crystal & symmetry & case & theory & remark & result \\
\hline
SiO2 & - & recoiling O atom, α-quartz structure, bonded to 2 Si, 180-atom cell at 0 K, kicked along [-0.02 0.02 0.01 -1], 43° from pointing at a bonded neighbour, on a line that passes 1.1 Å from the Si atom 1.2 Å ahead & r2SCAN molecular dynamics & - & farthest excursion of the struck atom (after a recoil of 11.9 eV) 1.75 Å; farthest excursion of the struck atom (after a recoil of 14.3 eV) 2.00 Å; farthest excursion of the struck atom (after a recoil of 17.2 eV) 2.39 Å; farthest excursion of the struck atom (after a recoil of 20.6 eV) 3.17 Å; farthest excursion of the struck atom (after a recoil of 22.6 eV) 4.10 Å; farthest excursion of the struck atom (after a recoil of 24.8 eV) 5.02 Å \\
wurtzite AlN co-doped with Ca (16.7% of cation sites) and Ti (16.7% of cation sites) & - & stress-free, one quasi-random Al32Ca8Ti8N48 cell, lowest unconstrained path found for polarization reversal in 48 formula units & r2SCAN+rVV10 & - & volume per cation site (at the transition state) 23.46 Å³; c/a ratio (at the transition state) 1.552; calculated band gap (at the transition state) 1.39 eV \\
clean Si(001)-2×1 & - & reaction C2H2(g) → C2H2* (addition to dangling bonds; one C atom bonds to each site) at neighbouring atoms of two dimers in one row (bare Si and bare Si), 2.36 nm² cell & HSE06-D3(BJ)//r2SCAN+rVV10 & not checked against measurements; a state with two lone dangling bonds may have a lower, spin-polarized form; other bonds change too & reaction energy (from the separated reactants to the product) -2.92 eV \\
isolated Re adatom on W(211) & - & - & r2SCAN+rVV10 & this method missed its lab check on metal adatoms; the program warned about an electronic state; the slab's magnetism may be an artefact & adsorption energy from the free atom (negative if bound) -7.142 eV \\
wurtzite GaN with 16.7% Gd on the cation sublattice & - & (0001) film at +1% biaxial strain, one quasi-random Ga40Gd8N48 cell & PBEsol & not checked against measurements & longitudinal sound speed along c at open circuit 6.48 km/s \\
amorphous Ga-Zn-O with Ga:Zn = 1:1 & - & H atom (neighbours Zn at 1.58 Å (which has 3 O); nearest O at 2.48 and 2.55 Å) at interstitial H (charge -1; as H on metal; nearest metals Zn at 1.6 Å, Ga at 2.2 Å, Ga at 2.4 Å, Ga at 2.9 Å and Ga at 3.0 Å) & LAK on r2SCAN geometries & such values missed their lab check, which had only other elements; a learned potential made the glass; usually not the lowest form at this charge & quadrupole coupling C_Q of ²H 0.068 MHz; field-gradient asymmetry η 0.25 \\
zinc-blende BAs & - & Si substituting for B (Si$_{B}$) & r2SCAN with HSE06 band edges & a further charge may be stable; this method missed its lab check & highest stable charge 1 e; lowest stable charge 0.00 e \\
amorphous In-Ga-Zn-O (In:Ga:Zn = 4:1:1) & - & O atom (bonded to 3 In; 3.81 Å from the defect) at an O vacancy holding one H (charge +1; as H on metal; the missing O was bonded to 4 In; nearest metals In at 2.0 Å, In at 2.1 Å, In at 2.2 Å, In at 2.8 Å and In at 3.7 Å) & HSE06 on r2SCAN geometries & such values missed their lab check; a learned potential made the glass & quadrupole coupling C_Q of ¹⁷O 5.05 MHz \\
NaCl-type AlN with In substituting 8.33% of the cations & - & stress-free, one quasi-random Al44In4N48 cell & r2SCAN+rVV10 & this method missed its lab check & energy relative to the wurtzite phase 383.1 meV per formula unit \\
interstitial H in amorphous In-Ga oxide (In:Ga = 1:1) & - & mean over 3 sites with 1 In around the site & HSE06 & a learned potential made the glass; probably too shallow; leaves out levels buried in the valence band & filled Kohn-Sham level of H relative to the conduction band minimum (charge -1) -1.94 eV \\
Al & Fm-3m, No. 225 & freestanding NW (wire axis ∥ [100], D = 2.35 nm), 109 atoms per repeat & PBEsol on rescaled r2SCAN geometries & - & density of states at the Fermi level 0.458 states/(eV atom) \\
zinc-blende SiGe & F-43m & interstitial vanadium (V, which isn't a vacancy), an ordered alloy, net spin 4 μB at charge +1 and 3 μB at charge 0, in a metastable form at charge 0 & r²SCAN & a lower electronic state was found; such energies were too low in their lab check & vertical photoionization energy (electron release from charge 0) 0.08 eV; vertical emission energy if radiative (hole capture at charge 0) 0.69 eV \\
single gas-phase pair of neutral Ar and Mo atoms & - & lowest electronic state found & scalar-relativistic r2SCAN & - & highest occupied orbital energy (2 Å apart) -2.94 eV; highest occupied orbital energy (2.2 Å apart) -3.25 eV; highest occupied orbital energy (2.4 Å apart) -3.58 eV; highest occupied orbital energy (2.6 Å apart) -3.89 eV; highest occupied orbital energy (2.8 Å apart) -4.15 eV; highest occupied orbital energy (3 Å apart) -4.36 eV \\
hydrogen–oxygen-vacancy complex in the vicinity of the Si(001)–Si$_{4}$O$_{5}$N$_{2}$ interface & - & 0.3 Å into the amorphous Si4O5N2 from interface 1 & r²SCAN & one site in one model; its depth differs with its charge; the same calculation in HSE06 missed its lab check & transition level above valence band of Si (0/-1) 0.69 eV \\
melt-quenched amorphous InGaZnO$_{4}$ (quench rate 270 K/ps) & - & O atom (bonded to 1 In and 2 Ga; 2.28 Å from the defect) at an O vacancy holding two H (charge +2; as one H on metal and a hydroxyl; the missing O was bonded to 1 In, 1 Ga and 2 Zn; nearest metals Ga at 1.8 Å, In at 2.1 Å, Zn at 2.4 Å, Zn at 2.5 Å and In at 3.5 Å) & r²SCAN & not checked against measurements; a learned potential made the glass; without the cell's charged background, about 0.2 eV higher per unit of positive charge; with the core hole its sign may differ & initial-state O 1s binding-energy shift (relative to its element's mean in the defect-free film) -0.22 eV; initial-state O 1s binding-energy shift (relative to the same atom without the defect) 0.14 eV \\
organosilicate glass (SiCOH) with CH2 as a quarter of its bridges (modelled as Si32C16O48H32) & - & reaction Si-C + HF → Si-F + H-C of one molecule with one Si-C bond, lowest found in a search over such bonds & r2SCAN on r2SCAN+rVV10 geometries & the same calculation in r2SCAN+rVV10 missed its lab check on reaction energies; the glass is a bond-switching model & reaction energy (from the free gas and the empty glass, negative if favourable) -1.62 eV \\